Calculated properties

compound & symmetry & system & method & remark & result \\
\hline
carbon & Fd-3m & interstitial H at the perfect 60° dislocation, Burgers vector 1/2⟨110⟩, line along ⟨110⟩, glide plane (111), core structure: glide set, with a 5/7 ring and its core atoms paired along the line, one defect per 10.1 Å of line & HSE06 on r²SCAN geometries & not checked against measurements & most stable charge state at the dislocation core with the Fermi level at mid-gap 0.00 e; equilibrium charge state q in the bulk for E_F = E_VBM + E_g/2 0.00 e; core-site defect level (+1/0) above bulk E_v 0.58 eV; core-site defect level (0/-1) above bulk E_v 3.02 eV; Fermi level above the bulk VBM at which the defect in the bulk changes between charge states +1 and 0 1.55 eV; Fermi level above the bulk VBM at which the defect in the bulk changes between charge states 0 and -1 3.97 eV \\
Hf segregated at the Σ9 (114)[1-10] symmetric tilt grain boundary in bcc Mo & - & 0.84 nm² per solute atom & r²SCAN & this method missed its lab check & E_seg,min (from a bulk Mo substitutional site, negative if bound) -1.27 eV \\
CH3OH/D0_23-ZrAl3(110) (Al-terminated) & - & - & rev-vdW-DF2 & this method missed its lab check & E_ads (negative if bound) -0.79 eV; ΔE_f (vs. CH4(g), H2O(g), H2(g)) 0.38 eV \\
amorphous Ga-Zn-O with Ga:Zn = 1:1 & - & O atom (bonded to 2 Ga and 1 Zn; 3.60 Å from the defect) at interstitial H (charge -1; as a hydroxyl; nearest metals Zn at 2.4 Å, Zn at 2.5 Å, Ga at 2.6 Å, Ga at 2.8 Å and Zn at 3.0 Å) & r²SCAN & not checked against measurements; a learned potential made the glass; metals trap two of the electrons; includes a lasting rearrangement of the glass; without the cell's charged background, about 0.2 eV higher per unit of positive charge; with the core hole its sign may differ & initial-state O 1s core-level binding energy shift relative to the O average in the defect-free film -0.23 eV; initial-state O 1s core-level shift (CLS) from the same atom's binding energy in the pristine structure -0.41 eV \\
Nb_6 cluster on monolayer MoTe2 & - & unreacted on the surface & rev-vdW-DF2 & the same calculation in r2SCAN+rVV10 missed its lab check; the flat form isn't level & energy of the heaped or upright form relative to the flat-lying form -2.16 eV \\
InGaZnO4 & - & recoiling O atom, layered, Ga/Zn-ordered structure, axes b < a < c, bonded to 2 Ga and 2 Zn, 182-atom cell at 0 K, kicked about 3° off [010], 33° from pointing at a bonded neighbour, on a line that passes 0.2 Å from the O atom 3.3 Å ahead & r²SCAN molecular dynamics & this method missed its lab check in oxides; may be off, as a trajectory didn't conserve energy well; may depend on the k-points and the cell's size & TDE for any surviving defect 16.4 eV; TDE for Frenkel pair production (PKA or any other atom) 16.4 eV \\
monoclinic hafnium(IV) oxide & P2_1/c & iridium at the hafnium position (Ir_Hf), charge +2, spin 3/2, about C1 symmetry, nucleus: O with 1 Ir at 1.88 Å and 2 Hf at 2.29 to 2.33 Å, 1.88 Å from the atom with the most spin & HSE & the ground state is unsure & isotropic hyperfine interaction with the oxygen-17 nucleus -10.3 MHz; anisotropic ¹⁷O hyperfine coupling constant b (A∥ = a + 2b) -10.8 MHz; ¹⁷O quadrupole coupling constant -5.09 MHz; η_EFG 0.41; ∫(ρ↑ − ρ↓) dV over the atom's Voronoi cell 0.360 electrons; s-projected spin magnetization within the atom's PAW sphere 0.006 electrons \\
CuAu-type In0.5Ga0.5As & - & gold at the gallium position (Au_Ga), ordered alloy, lowest-energy configuration for each charge state & r²SCAN & not checked against measurements & minimum principal component of the elastic dipole tensor, charge state -1, Fermi level at the valence band maximum (positive for expansion) -0.3 eV; median eigenvalue of P_ij for q = -1 and E_F = E_v (positive = lattice expansion) 2.4 eV; highest principal component of the elastic dipole tensor, P_max (charge state -1, Fermi level at the valence band maximum, positive for expansion of the host) 2.4 eV \\
clean ruthenium (10-10) surface & - & ordered monolayer of the thiol C4H10S (R-SH → RS* + ½ H2, R = butyl), Γ = 4.36 molecules nm⁻², 1/cell & optB88-vdW on rev-vdW-DF2 geometries & not checked against measurements & monolayer formation energy per molecule from the uncoated substrate and the vapor (negative values favorable) -2.75 eV \\
HfO2/SiO2 on Si0.75Ge0.25(001) pseudomorphically strained to Si & - & O atom (bonded to 2 Si at 1.66 to 1.67 Å with an angle of 166°; 3.3 Å from the defect's centre; 2.8 Å into the amorphous SiO2 from the Si0.75Ge0.25/SiO2 interface at the channel's lower face) at a Si dangling bond (backed by two Ge and one Si) with Sb in place of the Si (charge 0; 0.2 Å into the Si0.75Ge0.25 from the Si0.75Ge0.25/SiO2 interface at the channel's lower face) in a stack & r²SCAN ΔSCF on HSE06 geometries & atoms' shifts narrowly missed their lab check; one small model of the interface; the alloy is an ordered stand-in & O 1s core-level shift relative to the mean binding energy inside the defect-free amorphous SiO2 on the channel's upper face 0.35 eV \\
amorphous In-Ga-O with In:Ga = 2:1 & - & In atom (bonded to 5 O at 2.05 to 2.23 Å), defect-free quenched configuration #3 & r²SCAN & such values missed their lab check, which had only other elements; a learned potential made the glass & ¹¹⁵In nuclear quadrupole coupling constant (C_Q) 104 MHz; quadrupolar asymmetry 0.56 \\
P at an Ta site in a-TaB2 & - & avg. over sites & RPBE on r²SCAN geometries & not checked against measurements; a learned potential made the glass & E_f of the substitutional defect relative to bulk P and bulk Ta 3.12 eV \\
Q³ α-cristobalite SiO2(101) surface (4.9 SiOH nm⁻²) & - & gain peak (mostly the antisymmetric C-H stretch of CH3 bonded to C) in the infrared difference spectrum (after less before, reacting groups only, field normal to the surface, 20 cm-1 line width) of the step O-H* + Ru(EtCp)(dmpd) → O-Ru(dmpd)* + EtCpH (dmpd = 2,4-dimethylpentadienyl), simulation cell of 1.6 nm² & r²SCAN+rVV10 & not checked against measurements; the product may have lower forms & per-cell gain in infrared absorption intensity, given as that of one equally tall line 5.6 km/mol \\
Ti(NMe2)4 adsorbed on Si(111), with one Cl on each top Si atom & - & molecularly adsorbed at 0.87 per nm² & r²SCAN+rVV10 & the gap nearly closes, so it's sensitive to the cell and method & Bader charge on the adsorbate (net, positive for electron loss) 0.03 e; adsorption-induced change in vacuum level, ΔE_vac -0.11 eV \\
reaction Al(dmap)Cl* → AlCl* + dmap* on Al-terminated NiAl(100) & - & dmap: 1-dimethylamino-2-propoxide & harmonic transition-state theory on RPBE//rev-vdW-DF2 & DFT didn't follow the whole path & base-10 logarithm of the forward reaction rate constant in s⁻¹ at 200 °C 6.2; base-10 logarithm of the forward reaction rate constant in s⁻¹ at 300 °C 7.4; base-10 logarithm of the forward reaction rate constant in s⁻¹ at 400 °C 8.2; base-10 logarithm of the per-site reverse rate constant in s⁻¹ at 300 °C and unit coverages 3.8 \\
baddeleyite (zirconium(IV) oxide) & - & carbon at the oxygen position (C_O), O site, CN = 4 (Zr), d_avg = 2.21 Å, M = 1 μB (q = -1), 0 μB (q = -2) & HSE & one charge is never the lowest (negative U); such values missed their lab check & FWHM at 0 K of the luminescence from electron capture by a centre of charge -1 0.52 eV \\
cleavage of the Ti–O bond by HF in water for the Ti(OH)3-OTi(OH)3 cluster model of TiO2 & - & 6 additional explicit water molecules, 1 M etchant, pathway in which the metal first binds the incoming group & ωB97M-V/SMD//B3LYP-D4 & this method missed its lab check; includes the metal's uptake of water; the metal may hold too few waters; forms with a further bridge, which can be much lower, were left out & electronic energy of the pre-reaction complex with respect to the separated reactants -120.0 kJ mol⁻¹; electronic energy change from the separated reactants to the first transition state (forming the Ti-F bond) -92.6 kJ mol⁻¹; ΔE_elec (separated reactants → INT, bond intact, new metal-bound group other than H2O) -143.4 kJ mol⁻¹; electronic energy of TS2 (Ti-O bond cleavage) relative to the separated reactants -114.5 kJ mol⁻¹; electronic energy ΔE of the product complex referenced to the free reactants -112.7 kJ mol⁻¹ \\
the reaction Ir(cod)(Cp)* + O* → Ir(cyclo[CCH2CH2CHCHCH2CH2CH])(Cp)* + OH* on Ir(211) & - & cod: 1,5-cyclooctadiene & rev-vdW-DF2 & this method puts whole depositions too far uphill; an adsorbate's ring lies on the surface, and has nearly left its metal & energy of reaction with all species adsorbed separately -1.10 eV \\
wurtzite zinc monoxide & - & sulfur–sulfur complex (S_O–S_O), q = +1, S = 1/2, approximate Cs symmetry & PBEsol on HSE06 geometries & this charge is never the stable one & N↑ − N↓ summed over all O atoms 0.34 electrons; N↑ − N↓ summed over all S atoms 0.48 electrons; N↑ − N↓ summed over all Zn atoms 0.18 electrons \\
the reaction Al(C2H5)3I* → Al(C2H5)2I* + C2H5* on Al/Cu-terminated η2-CuAl(001) (axes b < c < a) & - & - & rev-vdW-DF2 & this method puts whole depositions too far uphill & energy of reaction with all species adsorbed separately -0.79 eV \\
amorphous In-Ga oxide (In:Ga = 1:1) & - & O atom (bonded to 2 In and 2 Ga; 3.80 Å from the defect) at interstitial H (charge +1; as a hydroxyl; nearest metals Ga at 2.5 Å, In at 2.7 Å, In at 2.7 Å, Ga at 2.8 Å and In at 3.1 Å) & LAK on r²SCAN geometries & such values missed their lab check; a learned potential made the glass & ¹⁷O quadrupolar coupling constant C_Q -2.74 MHz \\
interstitial H near the interface of pseudomorphic Si on Si0.75Ge0.25(001) & - & 4.1 Å into the Si from interface 1, bonded to 2 Si at charge +1, bonded to 1 Si at charge -1, Fermi level at the VBM of Si0.75Ge0.25, against H2 molecules & r²SCAN & one site in one model; not checked against measurements & E_f (q = +1) 1.22 eV; E_f (q = 0) 1.62 eV; E_f (q = -1) 1.96 eV \\
bare rutile SnO2(110) & - & ordered monolayer of the carboxylic acid C13H26O2 (R-COOH → RCOO* + H*, R = dodecyl, H* on a surface anion), 3.11 molecules per nm², 2 per cell & rev-vdW-DF2 & this kind of calculation missed its lab check; sensitive to the slab's thickness; such changes were mostly too negative & vacuum level shift ΔE_vac on coating, excluding band bending -1.74 eV \\
amorphous In-Zn-O with In:Zn = 2:1 & - & O atom (bonded to 2 In and 2 Zn at 1.95 to 2.21 Å), defect-free quenched configuration #5 & HSE06 on r²SCAN geometries & such values missed their lab check; a learned potential made the glass & ¹⁷O quadrupolar coupling constant C_Q 1.65 MHz \\
In-on-Si substitutional defect near the amorphous SiO2/amorphous InGaZnO4 heterointerface & - & at a depth of 2.1 Å in amorphous SiO2 from interface 2, 4-fold coordinated by O & HSE & one site in one model; includes a wider rearrangement of the stack; involves a charge at which the stack's own anions bond to each other; not converged with the cell's size; this method missed its lab check & trap energy E_T − E_V for the +1/-1 transition, with respect to the a-InGaZnO4 valence band 1.16 eV; E_CBM(a-InGaZnO4) − ε(+1/-1) 1.46 eV; trap energy E_T − E_V for the +1/-1 transition, with respect to the a-SiO2 valence band 2.18 eV; E_CBM(a-SiO2) − ε(+1/-1) 5.29 eV \\
titanium cluster (n = 4) on a bare GaN(10-10) substrate & - & most stable structure located, not reacted with the substrate & rev-vdW-DF2 & the same calculation in r2SCAN+rVV10 missed its lab check; the intact adatom is only metastable; rests on an intact structure that is metastable against reacting with the surface; the flat form isn't level & binding energy per atom relative to isolated adatoms (positive = bound) 0.00 eV; adatom detachment energy (one atom, final state an isolated adatom) -0.19 eV \\
amorphous In-Ga-Zn oxide (In:Ga:Zn = 1:1:2) & - & O atom (bonded to 2 Ga and 1 Zn at 1.81 to 1.97 Å), defect-free, quenched sample 8 & HSE06 on r²SCAN geometries & such values missed their lab check; a learned potential made the glass & ¹⁷O quadrupolar coupling constant C_Q 5.02 MHz \\
polar orthorhombic (Pca21) ZrO2 with Ca on 3.12% of the cation sites and Nb on 6.25% of the cation sites & - & 0 GPa, one Zr29Nb2CaO64 quasirandom supercell, spatially uniform +P to −P switching, cross-plane oxygen motion through Pbcm & r²SCAN & the same calculation in r2SCAN+rVV10 missed its lab check; real films switch at far lower fields & intrinsic switching field from the maximum slope of the energy path, forward 14.7 MV/cm; backward intrinsic coercive field (maximum-slope estimate from the switching path) 15.1 MV/cm \\
a single Y adatom on bare AlN(10-10) & - & - & HSE06+D3(BJ)//r²SCAN+rVV10 & the same calculation in r2SCAN+rVV10 missed its lab check on metal adatoms & E_b of the adatom relative to the free atom (negative = bound) -4.401 eV \\
8-formula-unit perovskite BaZrO3 cell containing 1 In and 1 Ta in place of Zr atoms & - & most stable configuration found, fully relaxed, P-1 symmetry, pseudocubic a ≤ b ≤ c & r²SCAN+rVV10 & this method missed its lab check; its symmetry isn't settled & soft-mode frequency along the a axis 102 1/cm; soft-mode wavenumber along b 111 1/cm; soft TO mode frequency for E ∥ c 107 1/cm; soft-mode fraction of the ionic dielectric constant along a 0.10; relative contribution of the soft mode to the lattice dielectric constant along b 0.32; relative weight of the soft mode in the phonon part of the permittivity (E ∥ c) 0.18 \\
Cl-doped HfS2 (P3̅m1), 5.56% Cl_S, 1.7×10²¹ cm⁻³ & - & bulk layered phase, periodic dopants (q = 0), cell fixed to the undoped r2SCAN+rVV10 lattice & r²SCAN on r²SCAN+rVV10 geometries & not checked against measurements & SOC-induced change in E_F − E_CBM (undoped host, rigid-band approximation, same electron concentration) 0.000 eV \\
HfZrO4 & P21 & Ba on Zr's site, an ordered alloy, with the pure elements as reservoirs & rev-vdW-DF2 with HSE06 band edges & not converged with the cell's size; not checked against measurements & formation energy with the Fermi level at midgap 5.26 eV; favoured charge state with the Fermi energy at the middle of the band gap -2 e \\